Si–Si bond breaking by F⁻ attack on SiH2(SiH3)-SiH3 in water (cluster model for Si), microsolvated by 2 extra waters, 1 mol/L etchant, associative route by ωB97M-V/C-PCM//B3LYP-D4 (remark: this method missed its lab check; no saddle was found, so a constrained structure stands in for it) → G_rel of the second TS (Si–Si bond rupture, 25 °C, zero at the isolated reactants) 77.7 kJ/mol
CH3CH2CH2C* on Rh(100) by r²SCAN+rVV10//rev-vdW-DF2 (remark: the same calculation in rev-vdW-DF2 missed its lab check) → ΔE_form (ref. CH4(g) and H2(g)) 1.97 eV